DFT (PBEsol) predicts that GeSe$_2$Sn (space group R$\bar{3}$m, No. 166) (-1% biaxial strain in the (0001) plane) has a volume of 23.5 Å³/atom.